Simulation summary

diffusion of the pair of substitutional Cl and a vacancy on Si sites along the coincidence interface of C54 TiSi2(001) with Si-terminated 3C-SiC(111), matched at 3:7 surface cells, rotated by 10.7°, SiC strained by 1.6% and 1%, with a the shortest axis and c the longest by DFT (r2SCAN) (remark: this method missed its lab check; an idealized interface) → defect formation energy at the boundary minus that of the same defect in bulk TiSi2 -3.00 eV
O_i migration along the (101) twin boundary of C54-phase TiSi2, axis convention a < b < c (shortest to longest) by RPBE (remark: not checked against measurements) → defect formation energy at the boundary minus that of the same defect in bulk TiSi2 -0.40 eV